{"formula": "4H-SnS2", "sg": "P63mc", "xc": "HSE06+D3", "atomic volume [Å3/atom]": 21.8}
{"formula": "Br5ClPdTl2", "sg": "Cm", "xc": "HSE06", "calculated band gap Eg [eV]": 1.48}
{"formula": "Co2SiO4", "sg": "Imma", "xc": "r2SCAN+U", "maximum magnetic moment on an individual atom [μ_B]": 2.62, "saturation magnetic polarisation Js [T]": 0.00, "energy by which FM order is favored over the best competing order [meV per magnetic atom]": -11, "expt.": "Co2SiO4 (olivine, Pnma): ordered moment = 3.86 μB (single crystal, for Co, 2.5 K, Co1 site (0,0,0), total moment, single-crystal neutron diffraction)"}
{"formula": "BaSe4Ta2", "sg": "Cmm2", "xc": "r²SCAN", "heat of formation [eV per atom]": -1.30}
{"formula": "cubic BaO3Pu", "xc": "r²SCAN", "maximum magnetic moment on an individual atom [μ_B]": 3.60, "saturation magnetic polarisation Js [T]": 0.00, "energy by which FM order is favored over the best competing order [meV per magnetic atom]": -39}
{"formula": "YFeRh2B2", "sg": "P6/mmm", "xc": "r²SCAN", "heat of formation [eV per atom]": -0.59}
{"formula": "InAl2Sb3", "sg": "Imm2", "xc": "HSE06", "calculated band gap Eg [eV]": 1.58}
{"formula": "alpha-Cl9Cs3Sb2", "sg": "P-3m1", "xc": "r²SCAN", "net spin moment [μB per atom]": 0.00}
{"formula": "Rb3SiF7", "sg": "Pm-3m", "xc": "r²SCAN", "net spin moment [μB per atom]": 0.00}
{"formula": "F4ORbRu", "sg": "C2/m", "xc": "r2SCAN+rVV10", "shear modulus G [GPa]": 29, "modulus of elasticity in tension [GPa]": 72}
{"formula": "double perovskite Ba2NbO6Sc", "xc": "r2SCANh", "heat of formation [eV per atom]": -3.44}
{"formula": "InKPo2", "sg": "I4/mcm", "xc": "GGA-PBE", "density ρ [g/cm^3]": 6.16, "E_coh [eV per atom]": 2.54}